formula; space group; case; theory; remark; result
interstitial Ir in OH-containing a-SiO₂ at one OH group per six Si; -; q = 0, mean over supercells; DFT-r2SCAN; the glass is a bond-switching model; "Bader charge of Ir at the start of migration 0.56 e; total spin moment at the initial state (IS) of the hop 1 μ_B; closest-atom distance from Ir at the starting site for migration 1.55 Å; E_strain of the glass (initial state of migration) 7.37 eV"
cubic ruthenium monosilicide; Pm-3m; iridium substitutional on ruthenium (Ir_Ru); DFT-r2SCAN; -; "Ir Bader charge -1.32 e; atomic magnetic moment of iridium 0 μ_B; defect relaxation volume 1.7 Å3; minimum Ir-Si distance 2.56 Å; minimum Ir-Ru distance 2.90 Å"
cubic nickel monoaluminide; Pm-3m; iridium diffusion via vacancies, starting from an Ir_Al–V_Al pair, whose minimum-energy arrangement puts Ir on the Ni sublattice; DFT-r2SCAN; -; "Bader charge of Ir in the lowest-energy configuration -2.87 e; m_Ir, lowest-energy state 0 μ_B; relaxation volume in the lowest-energy state -4.8 Å3; shortest Ir-Al distance in the lowest-energy state 2.48 Å; shortest Ir-Ni distance in the lowest-energy state 2.57 Å"
interstitially incorporated Ir in amorphous Ta₃N₅; -; defect charge +2, energetically preferred site of each cell, arithmetic mean over cells; DFT-r2SCAN; "a learned potential made the glass; charge or spin leaves the guest in some cells"; "net Bader charge of Ir 0.88 e; total magnetization 1 μ_B"